* Mg4Zn2Cd2TeSSe6 (space group Cm): PBEsol0 (remark: doubtful: it includes the strain energy of another functional's geometry) energy of mixing from Mg2ZnCdSSe3 and Mg2ZnCdTeSe3 in the Cm structure 2.138 meV/atom